Calculated properties

With rVV10, we obtain for S8 Ta1 V2 W1 [Pmm2] (under biaxial strain of +1.6% in the (010) plane) a calculated E_gap of 0.00 eV.
With HSE06+D3(BJ), we obtain for As1 Au2 P1 Se8 [P1] a calculated E_gap of 1.33 eV.
With hybrid DFT (HSE06), we obtain for Al4AsSbBi2 [P2/m] (at 0.5 GPa) a calculated E_gap of 0.00 eV.
Calculations on C1 Sn1 V2 [P6_3/mmc] (lattice parameters set to V2CGe values) with DFT-PBEsol yield a calculated E_gap of 0.00 eV.